Computed values

r2SCAN on HSE06 geometries gives the vacancy-aluminum pair (v_O–Al_Ti) in anatase TiO2 (charge +2, spin 1/2, about C1 symmetry, nucleus: Ti with 6 O at 1.86 to 2.05 Å, 2.05 Å from the atom with the most spin) (remark: the defect's images may have set the spin's place; in a test radical the isotropic part was over 25% off the all-electron value) an A_iso(⁴⁷Ti) of 5.32 MHz and a dipolar hyperfine constant T for ⁴⁷Ti (A∥ = a_iso + 2T) of -0.25 MHz.